AM05 run on Ni2InSb [Pmn21] finished: near-Fermi-level density of states (DOS, window half-width ≈ 0.2 eV) = 0.384 states/eV per atom
rev-vdW-DF2 run on (010)-oriented ordered GaP0.8As0.2 surface [Cm], thickness t = 3.9 Å finished: electron affinity (EA) = 3.74 eV
r2SCAN run on CrF2 (chromium(II) fluoride) [P21/c], (001) surface plane, thickness t = 9.4 Å finished: vacuum work function = 4.31 eV
PBEsol run on ordered Hf0.5Zr0.5O2 [Cmmm], neutral Zr vacancy (VZr), relative to the pure elements, supercell of 24 atoms (remark: doubtful: it includes the strain energy of another functional's geometry) finished: formation energy E_f = 16.79 eV
r2SCAN run on InAlGa2Sb4 [Pmm2] finished: average electron effective mass = 0.03 mₑ
LDA run on (110)-oriented α-iron surface, thickness t = 9.9 Å finished: near-Fermi-level density of states (DOS, window half-width ≈ 0.2 eV) = 1.162 states/eV per atom, spin polarization near the Fermi level = 20.79 %, maximum local spin moment = 2.479 Bohr magnetons
PET-OMat-S (machine-learned potential) run on CuAu-ordered In0.5Ga0.5P [P-4m2] finished: cell volume per atom = 23.6 Å³ per atom
r2SCAN run on ordered In0.5Al1.5O3 [R3] finished: calculated widest DOS gap near the Fermi level E_F = 4.514 eV, calculated occupied-unoccupied gap = 4.514 eV